Relaxed structures from a DFT study of In at the coherent interface of Cu(111) with two sheets of h-BN

They can include metastable forms and reference structures, such as a clean host or a free molecule. Learned potentials proposed many of the starting structures, and made any amorphous part.

A slab (B24Cu84InN24), relaxed in r2SCAN+rVV10 with the first 36 atoms held:
133
Lattice="7.5523 4.3603 0 -7.5523 4.3603 0 0 0 31.69" pbc="T T F"
B -1.234 2.165 9.799
B 1.283 2.165 9.799
N -2.493 2.891 9.792
N 0.024 2.891 9.792
N 2.542 2.891 9.792
B -5.011 4.345 9.799
B -2.493 4.345 9.799
B 0.024 4.345 9.799
B 2.542 4.345 9.799
B 5.059 4.345 9.799
N -6.269 5.071 9.792
N -3.752 5.072 9.792
N -1.234 5.072 9.792
N 1.283 5.072 9.792
N 3.801 5.072 9.792
N 6.318 5.072 9.792
B -3.752 6.525 9.799
B -1.234 6.525 9.799
B 1.283 6.525 9.799
B 3.801 6.525 9.799
N -2.493 7.251 9.792
N 0.024 7.252 9.792
N 2.542 7.252 9.792
B 0.024 8.705 9.799
Cu -2.493 2.891 12.914
Cu 0.024 2.891 12.914
Cu 2.542 2.891 12.914
Cu -6.269 5.071 12.914
Cu -3.752 5.072 12.914
Cu -1.234 5.072 12.914
Cu 1.283 5.072 12.914
Cu 3.801 5.072 12.914
Cu 6.318 5.072 12.914
Cu -2.493 7.251 12.914
Cu 0.024 7.252 12.914
Cu 2.542 7.252 12.914
In -1.198 2.138 3.672
N -3.724 2.153 6.515
N -1.205 2.153 6.464
N 1.314 2.153 6.515
B -4.985 2.881 6.522
B -2.475 2.886 6.515
B 0.064 2.886 6.516
B 2.574 2.881 6.522
N -7.498 4.332 6.516
N -4.982 4.334 6.513
N -2.465 4.334 6.515
N 0.054 4.334 6.515
N 2.571 4.334 6.513
N 5.088 4.332 6.516
B 6.347 5.047 6.516
B -6.238 5.059 6.522
B -3.725 5.062 6.522
B -1.205 5.062 6.522
B 1.315 5.062 6.522
B 3.828 5.059 6.523
N -3.723 6.513 6.514
N -1.205 6.513 6.513
N 1.312 6.513 6.514
B -2.465 7.237 6.522
B 0.054 7.237 6.522
Cu -1.234 2.165 14.951
Cu 1.283 2.165 14.95
Cu -5.01 4.345 14.95
Cu -2.493 4.345 14.95
Cu 0.025 4.345 14.95
Cu 2.542 4.345 14.95
Cu 5.059 4.345 14.95
Cu -3.752 6.525 14.951
Cu -1.234 6.525 14.951
Cu 1.283 6.525 14.95
Cu 3.801 6.525 14.951
Cu 0.025 8.705 14.951
Cu -2.487 1.441 17.001
Cu 0.03 1.441 17.001
Cu -6.264 3.622 17.001
Cu -3.746 3.622 17.001
Cu -1.229 3.622 17.001
Cu 1.289 3.622 17.001
Cu 3.806 3.622 17.001
Cu -5.005 5.802 17.001
Cu -2.487 5.802 17.001
Cu 0.03 5.802 17.001
Cu 2.547 5.802 17.001
Cu -1.229 7.982 17.001
Cu -1.23 0.714 19.058
Cu -5.006 2.894 19.058
Cu -2.489 2.894 19.058
Cu 0.029 2.894 19.058
Cu 2.546 2.894 19.058
Cu -6.265 5.074 19.058
Cu -3.748 5.074 19.058
Cu -1.23 5.074 19.058
Cu 1.287 5.074 19.058
Cu 3.805 5.074 19.058
Cu -2.489 7.254 19.058
Cu 0.028 7.254 19.058
Cu -3.747 2.167 21.116
Cu -1.23 2.167 21.116
Cu 1.288 2.167 21.116
Cu -7.523 4.348 21.116
Cu -5.006 4.348 21.116
Cu -2.489 4.348 21.116
Cu 0.029 4.348 21.116
Cu 2.546 4.348 21.116
Cu 5.064 4.348 21.116
Cu -3.747 6.528 21.116
Cu -1.23 6.528 21.116
Cu 1.288 6.528 21.116
Cu -2.483 1.444 23.167
Cu 0.034 1.444 23.167
Cu -6.26 3.624 23.167
Cu -3.742 3.624 23.167
Cu -1.225 3.624 23.167
Cu 1.293 3.624 23.167
Cu 3.81 3.624 23.167
Cu -5.001 5.804 23.167
Cu -2.483 5.804 23.167
Cu 0.034 5.804 23.167
Cu 2.552 5.804 23.167
Cu -1.225 7.984 23.167
Cu -1.225 0.717 25.206
Cu -5.001 2.897 25.206
Cu -2.484 2.897 25.206
Cu 0.033 2.897 25.206
Cu 2.551 2.897 25.206
Cu -6.26 5.077 25.206
Cu -3.743 5.077 25.206
Cu -1.225 5.077 25.206
Cu 1.292 5.077 25.206
Cu 3.81 5.077 25.206
Cu -2.484 7.257 25.206
Cu 0.033 7.257 25.206

A slab (B24Cu84InN24), relaxed in r2SCAN+rVV10 with the first 36 atoms held:
133
Lattice="7.5523 4.3603 0 -7.5523 4.3603 0 0 0 31.69" pbc="T T F"
B -1.234 2.165 9.799
B 1.283 2.165 9.799
N -2.493 2.891 9.792
N 0.024 2.891 9.792
N 2.542 2.891 9.792
B -5.011 4.345 9.799
B -2.493 4.345 9.799
B 0.024 4.345 9.799
B 2.542 4.345 9.799
B 5.059 4.345 9.799
N -6.269 5.071 9.792
N -3.752 5.072 9.792
N -1.234 5.072 9.792
N 1.283 5.072 9.792
N 3.801 5.072 9.792
N 6.318 5.072 9.792
B -3.752 6.525 9.799
B -1.234 6.525 9.799
B 1.283 6.525 9.799
B 3.801 6.525 9.799
N -2.493 7.251 9.792
N 0.024 7.252 9.792
N 2.542 7.252 9.792
B 0.024 8.705 9.799
Cu -2.493 2.891 12.914
Cu 0.024 2.891 12.914
Cu 2.542 2.891 12.914
Cu -6.269 5.071 12.914
Cu -3.752 5.072 12.914
Cu -1.234 5.072 12.914
Cu 1.283 5.072 12.914
Cu 3.801 5.072 12.914
Cu 6.318 5.072 12.914
Cu -2.493 7.251 12.914
Cu 0.024 7.252 12.914
Cu 2.542 7.252 12.914
In -5.011 4.347 3.674
N -1.235 2.165 6.515
N 1.282 2.166 6.518
B -2.492 2.89 6.525
B 0.021 2.893 6.524
B 2.541 2.893 6.525
N -5.011 4.345 6.466
N -2.492 4.345 6.518
N 0.024 4.345 6.516
N 2.541 4.344 6.515
N 5.059 4.345 6.516
B -6.281 5.078 6.518
B -3.741 5.078 6.518
B -1.232 5.073 6.524
B 1.282 5.068 6.524
B 3.8 5.068 6.524
B 6.314 5.073 6.524
N -3.751 6.526 6.518
N -1.234 6.525 6.515
N 1.282 6.524 6.517
N 3.801 6.524 6.517
B 2.541 7.239 6.518
B -2.491 7.254 6.524
B 0.022 7.251 6.525
N 0.022 8.705 6.518
Cu -1.234 2.165 14.951
Cu 1.283 2.165 14.95
Cu -5.01 4.345 14.951
Cu -2.493 4.345 14.95
Cu 0.025 4.345 14.95
Cu 2.542 4.345 14.95
Cu 5.06 4.345 14.95
Cu -3.752 6.525 14.951
Cu -1.234 6.525 14.951
Cu 1.283 6.525 14.95
Cu 3.801 6.525 14.951
Cu 0.025 8.706 14.951
Cu -2.487 1.442 17.001
Cu 0.03 1.442 17.001
Cu -6.263 3.622 17.001
Cu -3.746 3.622 17.001
Cu -1.228 3.622 17.001
Cu 1.289 3.622 17.001
Cu 3.806 3.622 17.001
Cu -5.005 5.802 17.001
Cu -2.487 5.802 17.001
Cu 0.03 5.802 17.001
Cu 2.548 5.802 17.001
Cu -1.228 7.982 17.001
Cu -1.23 0.714 19.058
Cu -5.006 2.894 19.058
Cu -2.489 2.894 19.058
Cu 0.029 2.894 19.058
Cu 2.546 2.894 19.058
Cu -6.265 5.074 19.058
Cu -3.747 5.074 19.058
Cu -1.23 5.074 19.058
Cu 1.287 5.074 19.058
Cu 3.805 5.074 19.058
Cu -2.489 7.255 19.058
Cu 0.029 7.255 19.058
Cu -3.747 2.168 21.116
Cu -1.23 2.168 21.116
Cu 1.288 2.168 21.116
Cu -7.523 4.348 21.116
Cu -5.006 4.348 21.116
Cu -2.488 4.348 21.116
Cu 0.029 4.348 21.116
Cu 2.547 4.348 21.116
Cu 5.064 4.348 21.116
Cu -3.747 6.528 21.116
Cu -1.23 6.528 21.116
Cu 1.288 6.528 21.116
Cu -2.483 1.444 23.167
Cu 0.034 1.444 23.167
Cu -6.259 3.624 23.167
Cu -3.742 3.624 23.167
Cu -1.224 3.624 23.167
Cu 1.293 3.624 23.167
Cu 3.811 3.624 23.167
Cu -5 5.804 23.167
Cu -2.483 5.805 23.167
Cu 0.034 5.804 23.167
Cu 2.552 5.804 23.167
Cu -1.224 7.985 23.167
Cu -1.225 0.717 25.206
Cu -5.001 2.897 25.206
Cu -2.484 2.897 25.206
Cu 0.034 2.897 25.206
Cu 2.551 2.897 25.206
Cu -6.26 5.077 25.206
Cu -3.742 5.077 25.206
Cu -1.225 5.077 25.206
Cu 1.292 5.077 25.206
Cu 3.81 5.077 25.206
Cu -2.484 7.258 25.206
Cu 0.034 7.258 25.206

A slab (B24Cu84InN24), relaxed in r2SCAN+rVV10 with the first 36 atoms held:
133
Lattice="7.5523 4.3603 0 -7.5523 4.3603 0 0 0 31.69" pbc="T T F"
B -1.234 2.165 9.799
B 1.283 2.165 9.799
N -2.493 2.891 9.792
N 0.024 2.891 9.792
N 2.542 2.891 9.792
B -5.011 4.345 9.799
B -2.493 4.345 9.799
B 0.024 4.345 9.799
B 2.542 4.345 9.799
B 5.059 4.345 9.799
N -6.269 5.071 9.792
N -3.752 5.072 9.792
N -1.234 5.072 9.792
N 1.283 5.072 9.792
N 3.801 5.072 9.792
N 6.318 5.072 9.792
B -3.752 6.525 9.799
B -1.234 6.525 9.799
B 1.283 6.525 9.799
B 3.801 6.525 9.799
N -2.493 7.251 9.792
N 0.024 7.252 9.792
N 2.542 7.252 9.792
B 0.024 8.705 9.799
Cu -2.493 2.891 12.914
Cu 0.024 2.891 12.914
Cu 2.542 2.891 12.914
Cu -6.269 5.071 12.914
Cu -3.752 5.072 12.914
Cu -1.234 5.072 12.914
Cu 1.283 5.072 12.914
Cu 3.801 5.072 12.914
Cu 6.318 5.072 12.914
Cu -2.493 7.251 12.914
Cu 0.024 7.252 12.914
Cu 2.542 7.252 12.914
In -7.51 4.348 3.672
B -1.232 0.728 6.516
N -3.739 2.175 6.513
N -1.222 2.176 6.515
N 1.297 2.176 6.515
B -4.996 2.901 6.523
B -2.483 2.904 6.522
B 0.037 2.904 6.522
B 2.558 2.904 6.522
N -7.515 4.355 6.465
N -4.996 4.355 6.516
N -2.48 4.355 6.514
N 0.037 4.354 6.513
N 2.555 4.355 6.514
N 5.071 4.355 6.515
B -6.245 5.088 6.516
B -3.736 5.083 6.522
B -1.222 5.079 6.522
B 1.297 5.079 6.522
B 3.81 5.083 6.522
N -3.738 6.536 6.513
N -1.222 6.534 6.516
N 1.297 6.534 6.516
B 0.037 7.249 6.517
B -2.482 7.261 6.523
Cu -1.234 2.165 14.951
Cu 1.283 2.165 14.95
Cu -5.01 4.345 14.951
Cu -2.493 4.345 14.95
Cu 0.025 4.345 14.95
Cu 2.542 4.345 14.95
Cu 5.06 4.345 14.95
Cu -3.751 6.525 14.951
Cu -1.234 6.525 14.951
Cu 1.283 6.525 14.95
Cu 3.801 6.525 14.951
Cu 0.025 8.705 14.951
Cu -2.487 1.441 17.002
Cu 0.031 1.441 17.002
Cu -6.263 3.621 17.001
Cu -3.745 3.621 17.001
Cu -1.228 3.622 17.001
Cu 1.289 3.621 17.001
Cu 3.807 3.621 17.001
Cu -5.004 5.802 17.002
Cu -2.487 5.802 17.002
Cu 0.031 5.802 17.001
Cu 2.548 5.802 17.001
Cu -1.228 7.982 17.002
Cu -1.23 0.714 19.058
Cu -5.006 2.894 19.058
Cu -2.488 2.894 19.058
Cu 0.029 2.894 19.058
Cu 2.547 2.894 19.058
Cu -6.264 5.074 19.058
Cu -3.747 5.074 19.058
Cu -1.23 5.074 19.058
Cu 1.288 5.074 19.058
Cu 3.805 5.074 19.058
Cu -2.488 7.254 19.058
Cu 0.029 7.254 19.058
Cu -3.746 2.167 21.116
Cu -1.229 2.167 21.116
Cu 1.289 2.167 21.116
Cu -7.522 4.347 21.116
Cu -5.005 4.348 21.116
Cu -2.487 4.348 21.116
Cu 0.03 4.348 21.116
Cu 2.547 4.348 21.116
Cu 5.065 4.347 21.116
Cu -3.746 6.528 21.116
Cu -1.229 6.528 21.116
Cu 1.289 6.528 21.116
Cu -2.482 1.444 23.167
Cu 0.035 1.444 23.167
Cu -6.258 3.624 23.167
Cu -3.741 3.624 23.167
Cu -1.224 3.624 23.167
Cu 1.294 3.624 23.167
Cu 3.811 3.624 23.167
Cu -5 5.804 23.167
Cu -2.482 5.804 23.167
Cu 0.035 5.804 23.167
Cu 2.553 5.804 23.167
Cu -1.224 7.984 23.167
Cu -1.224 0.717 25.206
Cu -5 2.897 25.206
Cu -2.483 2.897 25.206
Cu 0.035 2.897 25.206
Cu 2.552 2.897 25.206
Cu -6.259 5.077 25.206
Cu -3.741 5.077 25.206
Cu -1.224 5.077 25.206
Cu 1.293 5.077 25.206
Cu 3.811 5.077 25.206
Cu -2.483 7.257 25.206
Cu 0.035 7.257 25.206

A slab (B24Cu83InN24), relaxed in r2SCAN+rVV10 with the first 36 atoms held:
132
Lattice="7.5523 4.3603 0 -7.5523 4.3603 0 0 0 31.69" pbc="T T F"
B -1.234 2.165 9.799
B 1.283 2.165 9.799
N -2.493 2.891 9.792
N 0.024 2.891 9.792
N 2.542 2.891 9.792
B -5.011 4.345 9.799
B -2.493 4.345 9.799
B 0.024 4.345 9.799
B 2.542 4.345 9.799
B 5.059 4.345 9.799
N -6.269 5.071 9.792
N -3.752 5.072 9.792
N -1.234 5.072 9.792
N 1.283 5.072 9.792
N 3.801 5.072 9.792
N 6.318 5.072 9.792
B -3.752 6.525 9.799
B -1.234 6.525 9.799
B 1.283 6.525 9.799
B 3.801 6.525 9.799
N -2.493 7.251 9.792
N 0.024 7.252 9.792
N 2.542 7.252 9.792
B 0.024 8.705 9.799
Cu -2.493 2.891 12.914
Cu 0.024 2.891 12.914
Cu 2.542 2.891 12.914
Cu -6.269 5.071 12.914
Cu -3.752 5.072 12.914
Cu -1.234 5.072 12.914
Cu 1.283 5.072 12.914
Cu 3.801 5.072 12.914
Cu 6.318 5.072 12.914
Cu -2.493 7.251 12.914
Cu 0.024 7.252 12.914
Cu 2.542 7.252 12.914
In -5.013 4.344 3.672
N -1.235 2.165 6.512
N 1.282 2.166 6.515
B -2.491 2.891 6.522
B 0.022 2.894 6.522
B 2.542 2.894 6.522
N -5.01 4.345 6.465
N -2.491 4.346 6.515
N 0.025 4.345 6.513
N 2.542 4.345 6.512
N 5.06 4.345 6.513
B -6.28 5.078 6.516
B -3.741 5.078 6.516
B -1.231 5.073 6.522
B 1.283 5.069 6.522
B 3.801 5.069 6.522
B 6.315 5.073 6.522
N -3.751 6.527 6.515
N -1.234 6.526 6.512
N 1.283 6.524 6.515
N 3.801 6.524 6.515
B 2.542 7.24 6.516
B -2.49 7.254 6.522
B 0.023 7.251 6.522
N 0.023 8.706 6.515
Cu -1.234 2.164 14.95
Cu -2.493 4.344 14.949
Cu 0.024 4.345 14.949
Cu 2.541 4.345 14.949
Cu 5.058 4.344 14.949
Cu -1.235 6.525 14.949
Cu 1.283 6.526 14.95
Cu 3.801 6.525 14.949
Cu 1.283 2.164 14.95
Cu -5.011 4.345 14.951
Cu -3.753 6.524 14.95
Cu 0.024 8.705 14.95
Cu -2.487 1.44 17
Cu 0.03 1.44 17.003
Cu -6.264 3.622 17.003
Cu -3.746 3.621 17.001
Cu -1.228 3.621 17
Cu 1.288 3.622 17.001
Cu 3.804 3.621 17
Cu -5.006 5.801 17.003
Cu -2.488 5.8 17
Cu 0.029 5.802 16.999
Cu 2.547 5.803 17
Cu -1.23 7.981 17.001
Cu -1.23 0.711 19.059
Cu -5.007 2.895 19.059
Cu -2.487 2.892 19.052
Cu 0.029 2.893 19.059
Cu 2.543 2.893 19.058
Cu -6.266 5.073 19.064
Cu -3.75 5.072 19.058
Cu -1.231 5.074 19.054
Cu 1.287 5.077 19.052
Cu 3.804 5.073 19.054
Cu -2.493 7.252 19.054
Cu 0.026 7.256 19.059
Cu -3.743 2.169 21.108
Cu -1.223 2.163 21.113
Cu 1.287 2.165 21.124
Cu -7.522 4.349 21.124
Cu -5.008 4.349 21.124
Cu -2.487 4.343 21.108
Cu 0.032 4.35 21.108
Cu 5.063 4.343 21.11
Cu 2.544 4.351 21.108
Cu -3.755 6.523 21.113
Cu -1.234 6.529 21.11
Cu 1.287 6.536 21.113
Cu -2.482 1.443 23.152
Cu 0.052 1.431 23.201
Cu -6.262 3.646 23.201
Cu -3.751 3.627 23.16
Cu -1.225 3.62 23.15
Cu 1.291 3.615 23.16
Cu 3.807 3.619 23.151
Cu -5.023 5.791 23.2
Cu -2.489 5.803 23.151
Cu 0.034 5.805 23.152
Cu 2.548 5.805 23.15
Cu -1.22 7.987 23.162
Cu -2.484 2.894 25.195
Cu 0.021 2.914 25.169
Cu 2.555 2.911 25.17
Cu -3.728 5.073 25.17
Cu -1.229 5.076 25.201
Cu 1.289 5.078 25.195
Cu 3.807 5.074 25.201
Cu 6.305 5.073 25.171
Cu 0.019 7.239 25.171
Cu 2.56 7.238 25.169
Cu -2.49 7.254 25.197

A slab (B24Cu84InN24, net moment 0.8 μB), relaxed in r2SCAN+rVV10 with the first 36 atoms held:
133
Lattice="7.5523 4.3603 0 -7.5523 4.3603 0 0 0 31.69" pbc="T T F"
B -1.234 2.165 9.799
B 1.283 2.165 9.799
N -2.493 2.891 9.792
N 0.024 2.891 9.792
N 2.542 2.891 9.792
B -5.011 4.345 9.799
B -2.493 4.345 9.799
B 0.024 4.345 9.799
B 2.542 4.345 9.799
B 5.059 4.345 9.799
N -6.269 5.071 9.792
N -3.752 5.072 9.792
N -1.234 5.072 9.792
N 1.283 5.072 9.792
N 3.801 5.072 9.792
N 6.318 5.072 9.792
B -3.752 6.525 9.799
B -1.234 6.525 9.799
B 1.283 6.525 9.799
B 3.801 6.525 9.799
N -2.493 7.251 9.792
N 0.024 7.252 9.792
N 2.542 7.252 9.792
B 0.024 8.705 9.799
Cu -2.493 2.891 12.914
Cu 0.024 2.891 12.914
Cu 2.542 2.891 12.914
Cu -6.269 5.071 12.914
Cu -3.752 5.072 12.914
Cu -1.234 5.072 12.914
Cu 1.283 5.072 12.914
Cu 3.801 5.072 12.914
Cu 6.318 5.072 12.914
Cu -2.493 7.251 12.914
Cu 0.024 7.252 12.914
Cu 2.542 7.252 12.914
In -1.549 1.99 3.617
N -1.235 2.165 6.462
N 1.283 2.165 6.502
B -2.501 2.9 6.51
B 0.033 2.897 6.508
B 2.544 2.892 6.513
N -5.011 4.345 6.514
N -2.494 4.348 6.53
N 0.025 4.345 6.502
N 2.542 4.345 6.503
N 5.059 4.344 6.505
B -6.268 5.07 6.521
B -3.753 5.073 6.525
B -1.235 5.074 6.521
B 1.285 5.074 6.512
B 3.799 5.071 6.514
B 6.322 5.061 6.51
N -3.752 6.526 6.511
N -1.234 6.525 6.514
N 1.283 6.525 6.511
N 3.8 6.526 6.503
B -2.493 7.248 6.517
B 0.025 7.25 6.525
B 2.539 7.254 6.516
N 0.027 8.703 6.53
Cu -2.493 4.345 14.95
Cu 2.542 4.345 14.95
Cu 1.283 6.525 14.95
Cu -1.234 2.165 14.95
Cu 1.283 2.165 14.95
Cu -5.011 4.345 14.95
Cu 0.024 4.345 14.95
Cu 5.059 4.345 14.95
Cu -3.752 6.525 14.95
Cu -1.234 6.525 14.95
Cu 3.8 6.525 14.95
Cu 0.024 8.705 14.95
Cu -2.488 1.441 17.001
Cu 0.03 1.441 17.001
Cu -6.264 3.621 17.001
Cu -3.746 3.622 17.001
Cu -1.229 3.622 17.001
Cu 1.289 3.621 17.001
Cu 3.806 3.621 17.001
Cu -5.005 5.802 17.001
Cu -2.488 5.802 17.001
Cu 0.03 5.802 17.001
Cu 2.547 5.802 17.001
Cu -1.229 7.982 17.001
Cu -1.231 0.714 19.058
Cu -5.007 2.894 19.058
Cu -2.489 2.894 19.058
Cu 0.028 2.894 19.058
Cu 2.546 2.894 19.058
Cu -6.266 5.074 19.058
Cu -3.748 5.074 19.058
Cu -1.231 5.074 19.058
Cu 1.287 5.074 19.058
Cu 3.804 5.074 19.058
Cu -2.489 7.254 19.058
Cu 0.028 7.254 19.058
Cu -3.748 2.167 21.115
Cu -1.23 2.167 21.115
Cu 1.287 2.167 21.115
Cu -7.524 4.347 21.115
Cu -5.006 4.347 21.115
Cu -2.489 4.347 21.115
Cu 0.028 4.347 21.115
Cu 2.546 4.347 21.115
Cu 5.063 4.347 21.115
Cu -3.748 6.528 21.115
Cu -1.23 6.528 21.115
Cu 1.287 6.528 21.115
Cu -2.484 1.443 23.166
Cu 0.033 1.443 23.166
Cu -6.26 3.624 23.167
Cu -3.743 3.624 23.166
Cu -1.225 3.624 23.166
Cu 1.292 3.624 23.166
Cu 3.81 3.624 23.167
Cu -5.001 5.804 23.167
Cu -2.484 5.804 23.167
Cu 0.034 5.804 23.167
Cu 2.551 5.804 23.167
Cu -1.225 7.984 23.167
Cu -1.226 0.716 25.205
Cu -5.002 2.896 25.205
Cu -2.485 2.897 25.205
Cu 0.033 2.896 25.205
Cu 2.55 2.896 25.205
Cu -6.261 5.077 25.205
Cu -3.743 5.077 25.205
Cu -1.226 5.077 25.205
Cu 1.292 5.077 25.205
Cu 3.809 5.077 25.205
Cu -2.485 7.257 25.205
Cu 0.033 7.257 25.205
